{"compound": "rhombohedral Ti2Pd2Sn(0001) slab", "space_group": "R-3m, no. 166", "system": "9.5 Å film", "method": "r²SCAN", "mean distance to the closest neighbouring atom [Å]": 2.651, "z_max − z_min of the slab's atomic positions [Å]": 7.833, "shortest interatomic distance d_min [Å]": 2.567}
{"compound": "h-YInO3", "system": "substitutional Pt impurity at the In site (PtIn), 1 in 6", "method": "MS0", "M_tot per cell [μ_B]": 1.002, "maximum spin magnetic moment on a single atom [μ_B]": 0.510}
{"compound": "Co3Cu4", "space_group": "R3m", "method": "PBEsol", "DOS within ~0.2 eV of E_F [states/eV per atom]": 0.665, "DOS spin polarization near E_F [%]": -49.60, "maximum spin magnetic moment on a single atom [μ_B]": 1.631}
{"compound": "WMoSeTe3", "space_group": "Pmn21", "system": "sheet, 2 layers", "method": "r2SCAN+rVV10", "mean distance to the closest neighbouring atom [Å]": 2.629, "thickness excluding van der Waals radii [Å]": 10.69, "mean spacing of neighbouring layers [Å]": 7.023}
{"compound": "trigonal Ni3Cu2Al(0001) slab", "space_group": "P-3m1, no. 164", "system": "18.5 Å film", "method": "LDA", "E_vac − E_F [eV]": 5.1}
{"compound": "tetragonal NbRu5NiAl5", "space_group": "I-4m2, no. 119", "system": "neutral interstitial N (N_i), 24-atom cell", "method": "PBEsol", "DOS within ~0.4 eV of E_F [states/eV per atom]": 0.274}
{"compound": "SrRh2Sn2", "space_group": "P4/nmm", "system": "(100) surface, 9.0 Å film", "method": "r2SCAN+SOC", "DOS within ~0.2 eV of E_F [states/eV per atom]": 0.583}
{"compound": "monoclinic Sr2Ga3", "space_group": "C2/c, no. 15", "system": "substitutional Al impurity at the Ga site (AlGa) (site 3 of 3), 1 in 18", "method": "r2SCAN+D3(BJ)", "DOS within ~0.4 eV of E_F [states/eV per atom]": 0.536}
{"compound": "HgSnSe", "space_group": "Cmme", "system": "neutral Se-on-Sn antisite, 24-atom cell", "method": "HSE06", "remark": "doubtful: the cell's symmetry or starting geometry may have kept it from a lower structure", "DOS within ~0.4 eV of E_F [states/eV per atom]": 0.177}
{"compound": "rhombohedral Be2H4BNO3F2", "space_group": "R3, no. 146", "system": "substitutional Sn impurity at the B site (SnB), 1 in 4", "method": "LDA", "M_tot per cell [μ_B]": 1, "maximum spin magnetic moment on a single atom [μ_B]": 0.272}
{"compound": "UPb2TeO8", "space_group": "P21/c", "system": "neutral O vacancy (site 3 of 4), 24-atom cell, from the pure elements", "method": "SevenNet-0 (machine-learned potential)", "formation energy [eV]": 3.3}
{"compound": "monoclinic Ag2HgSnS2Te2", "space_group": "C2, no. 5", "system": "substitutional As impurity at the S site (AsS), 1 in 8", "method": "PBEsol", "substitutional energy [eV]": 1.0}
{"compound": "tetragonal Co2NiCu(100) slab", "space_group": "I-4m2, no. 119", "system": "7.0 Å film", "method": "HSE06", "remark": "doubtful: it includes the strain energy of another functional's geometry", "surface energy σ [J m-2]": 1.7}
{"compound": "Fr5HF4", "space_group": "I4/m", "method": "r²SCAN", "cell volume per atom [A^3/atom]": 30}
{"compound": "Ta4AlGe", "space_group": "I422", "method": "PET-OMAD-S (machine-learned potential)", "arithmetic mean of the Voigt and Reuss shear moduli [GPa]": 91.88, "Young's modulus (Voigt–Reuss–Hill average) [GPa]": 236.4, "elastic stiffness c11 [GPa]": 271.4, "elastic stiffness c12 [GPa]": 158.5, "elastic stiffness c13 [GPa]": 128.2, "elastic stiffness c33 [GPa]": 287.5}
{"compound": "CrGaS3", "space_group": "Cmc21", "method": "PET-OMat-S (machine-learned potential)", "remark": "doubtful: it includes the strain energy of another functional's geometry", "E_form [eV per atom]": -0.7}
{"compound": "YMnFeGe2", "system": "(100) surface slab, about 8 Å thick", "method": "PBEsol", "E_vac − E_F [eV]": 4.2}
{"compound": "monoclinic BiSb2As5Te6", "space_group": "Pm, no. 6", "method": "r²SCAN", "mass density [g/cm^3]": 6.357, "mean distance to the closest neighbouring atom [Å]": 2.773, "lattice parameter a [Å]": 7.133, "b-axis length [Å]": 4.141, "lattice parameter c [Å]": 14.33, "β (conventional cell) [deg]": 100.6}
{"compound": "orthorhombic Li2FeAlO4", "space_group": "Pmn2_1, no. 31", "system": "neutral Fe antisite on the Al site (FeAl), 32-atom cell, from the pure elements", "method": "PBEsol", "remark": "doubtful", "formation energy [eV]": 5.2}
{"compound": "tetragonal Ba2Ag4SnGe3", "space_group": "P-4m2, no. 115", "system": "neutral Ge interstitial (Ge_i), 30-atom cell", "method": "r²SCAN", "maximum displacement of a host atom from its unrelaxed position [Å]": 1.463}
{"compound": "hexagonal LaYNi4Ga2", "space_group": "P-6m2, no. 187", "system": "substitutional Co impurity at the Ni site (CoNi) (next to 3 Ga, 1 La, 3 Ni and 3 Y), 1 in 16", "method": "SevenNet-0 (machine-learned potential)", "substitutional energy [eV]": 0.5}
{"compound": "Ta4SiSe8", "space_group": "F-43m", "system": "As substituting for Si, 1 in 4", "method": "vdW-DF3-opt2", "remark": "doubtful: it includes the strain energy of another functional's geometry", "substitutional energy [eV]": 0.1}
{"compound": "orthorhombic Nb12MoAl3", "space_group": "Pmmm, no. 47", "system": "substitutional Ga impurity at the Al site (GaAl) (site 1 of 2), 1 in 6", "method": "r²SCAN", "DOS within ~0.4 eV of E_F [states/eV per atom]": 0.947}
{"compound": "trigonal Mo3MnGa2C2", "space_group": "P3m1, no. 156", "method": "r²SCAN", "DOS within ~0.4 eV of E_F [states/eV per atom]": 0.521, "DOS spin polarization near E_F [%]": -6.19, "maximum spin magnetic moment on a single atom [μ_B]": 2.609}